First-principles data

AlCuY2 (space group No. 123) by PBEsol -> Debye temperature (elastic) 327.2 K